Calculated properties

crystal; space group; case; method; remark; result
tetragonal Sc3CoPt2; P4/mmm; (001) in-plane biaxial strain of -1.5%; SCAN; -; theoretical band gap 0.00 eV
tetragonal Ba2TlSbO6; P4/mmm; -; MACE-MPA-0 (machine-learned potential); without LO-TO splitting; highest zone-center phonon frequency 649 cm⁻¹
PdPt3Ge8; Pm-3m; -; r²SCAN; doubtful; "reflectance at 589 nm 59.37 %; refractive index at 589 nm 3.129; extinction coefficient at 589 nm 3.709"
CaCuBi; P4/nmm; -; OFR2; -; formation energy -0.50 eV per atom
tetragonal VNi7; I4/mmm; -; SevenNet-l3i5 (machine-learned potential); -; volume 11.0 Å³ per atom
rhombohedral SrMg2P2O8; R-3; -; HSE; -; theoretical smallest direct gap 7.407 eV
Zr2FeCoNi2GaAl; Pmm2; -; SevenNet-0 (machine-learned potential); without LO-TO splitting; highest zone-center phonon frequency 302 cm⁻¹
GaAl5P4N2; Cm; -; r²SCAN; -; formation energy -0.73 eV per atom